DFT results

r²SCAN run on β-HgB4O7 finished: atomic volume = 8.2 Å³/atom
r2SCAN+U run on K8FeW3O16 (P2/m) finished: elastic shear modulus = 11 GPa, tensile modulus = 30 GPa
r²SCAN run on MgIn3SiAs4P (C222) finished: bulk modulus B0 = 62 GPa
r²SCAN run on CuZn2InO4 (10-10) (P-3m1) finished: VBM depth below vacuum = 4.69 eV
r²SCAN run on Mo2AlB2 (301) (P4/mbm) finished: E_surf = 2.99 J m⁻²
HSE run on Al7Ti7GeBO28 (P1), non-spin-polarized finished: formation energy from the elements = -2.96 eV per atom
r²SCAN run on Ta5Ni6Sn6 (Cm) finished: atomic volume = 18.3 Å³/atom
HSE run on paracostibite (CoSbS) finished: calculated Eg = 1.31 eV [expt.: band gap = 0.69 eV (undoped, from high-temperature resistivity, Arrhenius fit of resistivity)]
r²SCAN run on TiRu3 (Pm-3m) finished: volumetric mass density = 10.41 g/cm^3, ΔE vs. competing phases = 215 meV/atom, cohesive energy of the solid = 6.10 eV per atom, DOS at EF = 1.05 per eV per atom
r²SCAN run on TaSb2 (20-1) (C2/m) finished: work function φ = 4.83 eV
G0W0 from r2SCAN (with r2SCAN's spin-orbit coupling added) run on CaLu2ZrTe6 (Fdd2) finished: calculated G0W0+SOC direct band gap = 0.86 eV, calculated difference between the direct and fundamental band gaps (G0W0+SOC) = 0.00 eV
r²SCAN run on Rb2Ca8Si3As2 (R-3m) finished: volumetric mass density = 2.46 g/cm^3, ΔE vs. competing phases = 53 meV/atom, cohesive energy of the solid = 3.23 eV per atom
r2SCAN+rVV10 run on BaCdSiTe4 (P4/nbm) finished: net magnetic moment μ = 0.00 Bohr magnetons per atom
r²SCAN run on Tl2Ge4O9 (P6_3/m) finished: atomic volume = 14.1 Å³/atom
r²SCAN run on NaCo4Al2Te2 (001) (P4/mmm), non-spin-polarized finished: work function φ = 2.65 eV
r²SCAN run on TiGe2N4 (P2_1/m) finished: volumetric mass density = 4.58 g/cm^3, cohesive energy of the solid = 5.10 eV per atom
HSE run on RhSn12Ge2SbO32 (Fmmm) finished: formation energy from the elements = -1.60 eV per atom
r²SCAN run on Sc2In4O9 (P-3c1) finished: formation energy from the elements = -2.48 eV per atom
r2SCAN+U run on Ti2TcO6 (110) (P4_2/mnm), on: cation finished: CO adsorption energy at a metal or metalloid cation site = -1.34 eV
r²SCAN run on Zn5O4F2 (Cm) finished: net magnetic moment μ = 0.00 Bohr magnetons per atom
r2SCAN+rVV10 run on PaRu2In (Fm-3m) finished: formation energy from the elements = -0.42 eV per atom
r²SCAN run on Cr8Se13 (P3) finished: elastic shear modulus = 33 GPa, tensile modulus = 83 GPa
r²SCAN run on Sc6Ge2VS6 (Fm-3m) finished: bulk modulus B0 = 87 GPa
r²SCAN run on NaTaO2 (P6_3/mmc) finished: formation energy from the elements = -2.44 eV per atom
r²SCAN run on SmTa3O9 (Pmc2_1) finished: elastic shear modulus = 79 GPa, tensile modulus = 198 GPa
r²SCAN run on Y3Pd8Si8 (P4/mmm), He interstitial (He_i) finished: Δμ_tot of the cell upon incorporation of a single He atom = 0.00 μ_B
r²SCAN run on Zr4AsN3 (P6_3/mmc) finished: bulk modulus B0 = 216 GPa
r²SCAN run on BaAu3Ga4 (201) (P4/mmm) finished: work function φ = 3.61 eV
r2SCAN+rVV10 run on BiO(NO3) (P2_1/c), (100)-oriented surface finished: electron affinity χ from a semilocal functional = 4.56 eV, VBM depth below vacuum (semi-local functional) = 7.67 eV
r²SCAN run on Li2Sc2Zr5N8 (P-3m1), (0001) surface finished: work function φ = 1.43 eV
r²SCAN run on AlHf6Ge13O38(AsO4) (P1) finished: volumetric mass density = 5.37 g/cm^3, ΔE vs. competing phases = 78 meV/atom, cohesive energy of the solid = 5.74 eV per atom
r²SCAN run on CeYN2 (R-3m) finished: bulk modulus B0 = 145 GPa